Q: What does transition-state theory on r2SCAN+rVV10 (no better than guessing on published processes) give for the initial uptake of tetrakis(dimethylamido)hafnium after the inhibitor benzaldehyde (100 Pa; a full layer wherever it stays) on bare W(110) versus amorphous Si3N4 with 4.3 NH2 and 4.3 NH per nm² (precursor at 10 Pa) (remark: this method missed its lab check on sticking probabilities; first steps on ideal surfaces, not a film's selectivity; one patch of a glass that a learned potential made; the slab has a lower form; this approach missed its lab check on selectivity; uptake on W(110) may be too high)?
A: The log10 of the uptake rate ratio of W(110) to Si3N4 at 150 °C is -3.6, the log10 of the uptake rate ratio of W(110) to Si3N4 at 250 °C is -3.3 and the log10 of the uptake rate ratio of W(110) to Si3N4 at 350 °C is -2.9.